Computed values

[rev-vdW-DF2] the reaction MoCp(CO)2(NO)* → Mo(CO)2(NO)* + (Cp)* on Mo(110) precovered with 1.7 (Cp) per nm², 1.75 nm² cell (remark: the barrier may be too high, as the path starts above the reactants' lowest state): Mo-C separation at the saddle point for the dissociating bond = 2.52 angstrom, magnitude of the imaginary vibrational wavenumber at the saddle point, slab kept rigid = 57 cm-1, transition-state net Bader charge of the adsorbate = -3.18 e, ZPE correction to the forward barrier = -0.12 eV